- copper (Cu) in Fm-3m, decohesion at a (111) layer of iron atoms substituting for copper, Γ_Fe = 4.52 nm⁻² (1 per 4 primitive 2D cells), cell charge q = 0, cleaved between atomic planes spaced by 2.06 Å: PBEsol on rescaled r2SCAN geometries (remark: not checked against measurements) change in the work of rigid separation from the pure host value, per iron atom 0.15 eV, ideal cleavage strength (rigid separation, estimated at the opening where the r2SCAN stress peaks) 24.6 GPa, relative change in peak traction compared with the pure crystal, estimated at the r2SCAN peak opening 3.6 %